Mg2TiGeO6 [R3] by DFT (r2SCAN) => calculated band gap 3.56 eV
Ga3AlIn2N6 (gallium aluminum indium nitride) [P31m, trigonal] by DFT (r2SCAN) => empirical Vickers hardness estimate 13.73 GPa, polycrystalline longitudinal sound velocity 6.986 km s⁻¹, transverse wave speed cT in a polycrystalline solid 3.864 km s⁻¹, elastic Debye temperature θD 552.3 K
Hf2RuNi intermetallic [P4/mmm, tetragonal], (1 1 0)-oriented surface, 4.5 Å thick film by DFT (PBE) => specific surface energy 1.66 J/m²
CdHgSeTe [R3m, rhombohedral], (11-20)-oriented surface, 4.5 Å thick film by RPBE => VBM depth below vacuum 5.25 eV
InGa2AlS6 (indium gallium aluminum sulfide) [R3, rhombohedral], neutral Li interstitial defect, 30 atoms/cell by DFT-LDA => calculated largest Eg near the Fermi energy 1.030 eV, calculated ε(lowest unoccupied) − ε(highest occupied) 0.000 eV
NaIn2 intermetallic [P6/mmm, hexagonal], neutral B interstitial defect, 36-atom simulation cell, Na-rich chemical potentials by MACE-MPA-0 (machine-learned potential) => E_f 2.23 eV
wurtzite mercury telluride by DFT (PBEsol) => calculated ε(lowest unoccupied) − ε(highest occupied) 0.000 eV
CaCdS2O8 [Amm2, orthorhombic] by SevenNet-l3i5 (machine-learned potential) => bulk modulus 65 GPa
Ge5Si9 [C2, monoclinic], neutral Ge vacancy defect (site 2 of 3), 28-atom simulation cell, Si-rich chemical potentials by SevenNet-0 (machine-learned potential) => E_f 2.41 eV
W2GeSi3 [Cmmm, orthorhombic] by DFT (r2SCAN) => density of states within about 0.4 eV of the Fermi energy 0.127 states/eV per atom
perovskite MgGeO3 [Pnma], (001) surface, 7.4 Å film by WC => electron affinity χ 4.81 eV
Sn3GeO8 [Immm], Ga substituting for Sn (site 1 of 2), 1 in 6 by DFT (PBEsol) (remark: doubtful) => net spin magnetisation per cell 0.164 μB, maximum local spin moment 0.028 μB
MoGe2 [Pnma], (001) surface, 8.5 Å film by DFT (PBE) => work function φ 3.78 eV
monoclinic KO3Cl, (0 1 0)-oriented surface, 11.2 Å thick film by DFT (PBEsol) => specific surface energy 0.18 J/m²
Ta2W2Mo intermetallic [R3m, rhombohedral], substitutional Ag on the Mo site, 1 of 7 replaced by PET-OMat-S (machine-learned potential) => ΔE_sub 2.37 eV
C15 NbCr2 [Fd-3m, cubic], neutral Nb vacancy defect, 24 atoms/cell by DFT-LDA (remark: doubtful: the average over energy may be far from the value at the Fermi level itself, and can even change the other way) => density of states within about 0.4 eV of the Fermi energy 0.934 states/eV per atom
Bi2InSbTe6 [Pm, monoclinic], two-dimensional (2D) nanosheet, 1 monolayer by PBE+D3(BJ) (remark: doubtful) => electron affinity χ 4.89 eV
aluminum arsenide [Imm2, orthorhombic], neutral As vacancy defect, biaxially strained by -1.6% in the (110) plane, cell of 32 atoms by DFT (PBEsol) (remark: doubtful: the moment doesn't fit the electron count, so bands are partly filled on this k-mesh) => net spin magnetisation per cell 0.773 μB, maximum local spin moment 0.057 μB
FeNiB (iron nickel boride) [Fmmm, orthorhombic] by DFT (PBEsol) => volume 8.6 Å3/atom
HfTaC2 (hafnium tantalum carbide) [P4/mmm, tetragonal], (1 1 0)-oriented surface, 6.8 Å thick film by DFT (PBEsol) => nearest-neighbor distance averaged over all atoms 2.203 Å, film thickness (nucleus to nucleus) 4.583 Å, separation of the closest pair of atoms 2.087 Å
calcium hexaboride [Pm-3m, cubic], (1 1 0)-oriented surface, 14.6 Å thick film by hybrid DFT (HSE06) => work function φ 5.03 eV; vs experimental value: CaB6 (Pm-3m): work function = 2.9 eV (thermionic emission)
tin monoxide [Pmn2_1, orthorhombic], two-dimensional (2D) nanosheet, number of layers: 4 by r2SCAN+rVV10 => electron affinity χ 3.31 eV; vs experimental value: SnO (P4/nmm): electron affinity = 3.8 eV (printed film about 4 nm thick, UPS)
AlB2P2As [P3m1, trigonal] by DFT (PBE) => volume 15.4 Å3/atom
MgZn2O3 [C2/m], (100) surface, 13.4 Å film by SevenNet-l3i5 (machine-learned potential) => specific surface energy 1.57 J/m²
GaAl2As3 (gallium aluminum arsenide) [Imm2, orthorhombic], (0 1 0)-oriented surface, 6.1 Å thick film by HSE06@PBE => calculated band gap 0.98 eV
AgCrSe2 [R3m], (11-20) surface, 7.5 Å film by DFT (PBEsol) => maximum local spin moment 3.333 μB
Ga3AlN3P [P3m1, trigonal], neutral Al vacancy defect, 32-atom supercell, referenced to the pure elements by DFT (PBE) (remark: doubtful: it includes the strain energy of another functional's geometry) => E_f 0.94 eV
TiSnO4 (titanium tin oxide) [I-4m2, tetragonal], substitutional In on the Sn site, 1 of 5 replaced by SevenNet-l3i5 (machine-learned potential) => ΔE_sub 1.19 eV
sodium yttrium fluoride [R-3m, rhombohedral], (11-20)-oriented surface, 3.8 Å thick film by HSEsol => electron affinity χ 1.18 eV
Ru2PtNi intermetallic [P3m1, trigonal], (11-20)-oriented surface, 4.0 Å thick film by PET-OMat-S (machine-learned potential) => specific surface energy 2.50 J/m²
CoNiSi4 [R-3m], neutral Ni-on-Co antisite, 24-atom cell by DFT (PBEsol) => density of states within about 0.4 eV of the Fermi energy 0.174 states/eV per atom
RbInTe2 (rubidium indium telluride), film with its surfaces parallel to the (101) planes, thickness ≈ 8 Å, K substituted for the outermost Rb by HSEsol => electron affinity χ 3.22 eV